DFT results

Be3CdTe4 in Cm by DFT (PBEsol) -> low-frequency dielectric constant 9.4
Cd2InNaS4 in I-42m, no. 121 by DFT (PBEsol) -> low-frequency dielectric constant 8.6
InGaZnO4 in R3m, -4.5% uniaxial strain along [11-20], other dimensions held by DFT (PBEsol) (remark: doubtful) -> low-frequency dielectric constant 10.7
Cs2F6Pb in P-3m1, no. 164, at 4.5 GPa by DFT (PBEsol) -> low-frequency dielectric constant 6.3
BeCd3SeTe3 in R3m, no. 160 by DFT (r2SCAN) -> low-frequency dielectric constant 10.5
AsBe4Na4P3 in Imm2, no. 44 by DFT (PBEsol) (remark: doubtful) -> low-frequency dielectric constant 11.7
FH3K2Mg in Immm, no. 71, at 6 GPa by r2SCAN+D4 -> low-frequency dielectric constant 5.7
Mg3S3SeZn in R3m, no. 160 by DFT (r2SCAN) -> low-frequency dielectric constant 7.1
CdTe4Zn3 in Amm2, no. 38 by DFT (r2SCAN) -> low-frequency dielectric constant 10.7
CsNbCl6 in R-3 by DFT (PBEsol) -> low-frequency dielectric constant 8.8
BaSr3Mg2SbAs3 in Cm by DFT (r2SCAN) (remark: doubtful) -> low-frequency dielectric constant 14.7
Cs5K3S2Se2 in Cm, no. 8, +2.4% uniaxial strain along [100] by DFT (r2SCAN) -> low-frequency dielectric constant 6.8